Calculated properties

Compound; Space group; Theory; Result
NiZnAs; F4̄3m, #216; DFT-r2SCAN; enthalpy of formation -0.26 eV/atom
V₂O₃F; Amm2, #38; r²SCANh; band gap calculated with the r2SCANh hybrid functional 1.16 eV